Calculated properties

Lu3 Mg1 Rh3 Zn2 (#38) by PBEsol => heat of formation -0.65 eV atom⁻¹
V4MnIr5 (P4/mmm), Ta substituting for V (site 2 of 2), 25% Ta by PBEsol => density of states within about 0.4 eV of the Fermi energy 1.059 states/eV per atom, spin polarization near the Fermi level 4.24 %, total spin moment ms of the cell 2.84 μB, maximum atom-resolved spin moment 2.772 μB
Al4 Co2 Cu1 Ni1 (#38), indium substitutional on aluminum (site 1 of 2), substituted fraction x = 1/16 by r2SCAN => density of states within about 0.4 eV of the Fermi energy 0.473 states/eV per atom
Ca1 Sr2 Zn9(100) surface (#12), 13.5 Å thin film by r2SCAN => density of states within about 0.2 eV of the Fermi energy 0.476 states/eV per atom
SrVZnF6 (P312), (11-20) surface, 8.1 Å film by vdW-DF-cx (remark: doubtful: it includes the strain energy of another functional's geometry) => surface energy per unit area 0.84 J m-2
Al1 La3 O1 (#63), zirconium substitutional on lanthanum (15-fold site), substituted fraction x = 1/18 by AM05 => density of states within about 0.4 eV of the Fermi energy 0.867 states/eV per atom
F6 Na1 Rb2 Rh1(110) surface (#225), 9.0 Å thin film by HSE06 => surface energy per unit area 0.45 J m-2
In1 Pd6 Ti1 (#123), neutral palladium vacancy (next to 2 In, 8 Pd and 2 Ti), 32-atom cell, μi = μi(pure element) by PBEsol => formation enthalpy 1.85 eV
Ba1 Cd2 Cs2 Te4 (#12) by HSE12 => theoretical energy band gap 2.50 eV
Ba2 Cu4 Ge1 Sb3 (#115), neutral copper vacancy (site 1 of 3), 30-atom cell, μi = μi(pure element) by PBEsol => formation enthalpy 0.37 eV
As1 Mo2 S2(010) surface (#11), 4.7 Å thin film by HSE06 (remark: doubtful: it includes the strain energy of another functional's geometry) => surface energy per unit area 1.10 J m-2
Co2 Sn13 (#2), lead substitutional on tin (site 1 of 7), substituted fraction x = 1/26 by HSE06 => substitutional energy 0.25 eV
wurtzite zinc telluride, silver substitutional on zinc, substituted fraction x = 1/18 by HSE06 => substitutional energy 1.73 eV
Al5 Sr1 Zn2(010) surface (#71), 14.6 Å thin film by r2SCAN => surface energy per unit area 0.91 J m-2
rutile stannic oxide, silicon substitutional on oxygen, substituted fraction x = 1/16 by BLYP => theoretical maximum gap around the Fermi energy 0.934 eV, theoretical gap between the highest occupied and lowest unoccupied levels 0.000 eV; vs expt.: undoped SnO2 (tetragonal, P42/mnm): band gap 3.6 eV
ZrPt6Ag (P4/mmm) by HSE06 => density of states within about 0.4 eV of the Fermi energy 0.633 states/eV per atom
B2 La1 Os2 (#70), neutral lanthanum-on-osmium antisite defect, 30-atom cell, μi = μi(pure element) by r2SCAN+SOC (remark: doubtful: it includes the strain energy of another functional's geometry) => formation enthalpy 2.02 eV
TaSn2S4Se2 (C2/m), sheet, 1 layer by MACE-MPA-0 (machine-learned potential) (remark: doubtful: it includes the strain energy of another functional's geometry) => heat of formation -0.53 eV atom⁻¹
Al2 Nb1 Ru3 (#123), neutral niobium vacancy, 24-atom cell, μi = μi(pure element) by PET-OMat-S (machine-learned potential) => formation enthalpy 3.84 eV
Ba3Au3Ag2 (P21/m), Pd substituting for Ag, 1 in 8 by r2SCAN => unit-cell parameter a 4.777 angstrom, lattice constant b 16.94 angstrom, c 6.402 angstrom, average bond length at the dopant site (10 nearest neighbors) 3.286 angstrom, relative change in mean atomic volume -0.400 %
C3 Hf1 N3 Nb5 (#156) by LAK => density of states within about 0.4 eV of the Fermi energy 0.298 states/eV per atom
Ag2 Al1(100) surface (#129), 4.3 Å thin film by MS-PBEl (remark: doubtful: it includes the strain energy of another functional's geometry) => surface energy per unit area 1.00 J m-2
Hf2 Nb2 S10 Zr1 (#156) by LDA => density of states within about 0.4 eV of the Fermi energy 0.327 states/eV per atom
C1 Sc5 (#166), boron substitutional on carbon, substituted fraction x = 1/4 by PBEsol => density of states within about 0.4 eV of the Fermi energy 1.414 states/eV per atom
Nb3 Si2 (#127), cadmium substitutional on niobium (4-fold site), substituted fraction x = 1/18 by r2SCAN => density of states within about 0.4 eV of the Fermi energy 0.464 states/eV per atom
Mg1 Ni1 Si1(100) surface (#129), 5.8 Å thin film by r2SCAN => surface energy per unit area 1.33 J m-2
MgVN2 (R-3m), (11-20) surface, 4.3 Å film by r2SCAN+D3(BJ)-ATM => theoretical energy band gap 0.15 eV
Hf1 S2 Se2 Ta1 (#8), sheet, 1L by rVV10 (remark: doubtful) => work function Φ 5.00 eV
Hg1 Pb7 Te8 (#47), selenium substitutional on tellurium (site 1 of 5), substituted fraction x = 1/16 by PET-OMat-S (machine-learned potential) => substitutional energy -0.27 eV
PdSe (palladium(II) selenide), (11-20) film, film thickness ~11 Å by PBEsol => unit-cell parameter a 3.435 angstrom, lattice constant b 6.542 angstrom, avg. NN distance rNN 2.483 angstrom, thickness between the outermost atoms 9.056 angstrom
Si1 Sn1(001) surface (#199), H-capped slab of thickness 10.7 Å by MGGAC => electron affinity 4.38 eV
NaCdAs (F-43m), (110) surface, 9.2 Å film by r2SCAN+rVV10 => surface energy per unit area 0.51 J m-2